{"compound": "Zn4SSe2Te", "space_group": "Fmm2", "method": "HSE06@PBE", "theoretical energy gap [eV]": 2.13}